DFT results

When a pair of neutral H and Mg atoms in vacuum (lowest electronic state found, relative to the separate atoms) is calculated with scalar-relativistic LDA (remark: not checked against measurements), the interaction energy (0.6 Å apart) is 28.49 eV, the interaction energy (0.7 Å apart) is 19.08 eV, the interaction energy (0.8 Å apart) is 12.53 eV, the interaction energy (0.9 Å apart) is 7.886 eV, the interaction energy (1 Å apart) is 4.614 eV and the interaction energy (1.1 Å apart) is 2.347 eV.
We ran a mean-field microkinetic model on rev-vdW-DF2 (worse than guessing on published processes) on the thermal ALD cycle IrCl(CO)3 / purge / CH3CH(CH3)OH / purge for Ir on Ir(111) (doses: 10 Pa for 2 s then 100 Pa for 10 s, with 5 s purges) (remark: this model missed its lab check; the model has no sink for the precursor's carbon, so any that stays limits growth; by-products leave only because the model's crowding weakens their binding; unlimited, CVD-like growth from an endless supply of gas, with solid C favoured) and found that its net Ir growth per cycle (300 °C) is 36 atoms/nm² and its net Ir growth per cycle (400 °C) is 1800 atoms/nm².
When an adsorbate layer of NO on RuAl(100) with Al termination (1.07 nm² cell) is calculated with r2SCAN+rVV10//rev-vdW-DF2 (remark: not checked against measurements; the surface itself rearranges; at best metastable in rev-vdW-DF2), the mean adsorption energy per adsorbate (negative if bound) (10.2 per nm²) is -2.73 eV and the mean adsorption energy per adsorbate (negative if bound) (11.2 per nm²) is -2.53 eV.
When three-step thermal CoSi ALD (Co(iPr-dad)2 → SiCl4 → H2) on the (100) face of CoSi terminated by both Co and Si (doses: 10 Pa for 2 s then 100 Pa for 10 s then 100 Pa for 10 s, with 5 s purges, iPr-dad: 1,4-diisopropyl-1,4-diazabutadiene) is calculated with a mean-field microkinetic model on rev-vdW-DF2 (worse than guessing on published processes) (remark: this model missed its lab check; growth from the precursor alone may be false; the model has no sink for the precursor's carbon, so any that stays limits growth; no growth of CoSi, with solid Si3N4 favoured; that may be false, as this functional puts deposition too far uphill; not yet steady), the net Co growth per cycle (100 °C) is 0.059 atoms/nm² and the net Si growth per cycle (100 °C) is 0.059 atoms/nm².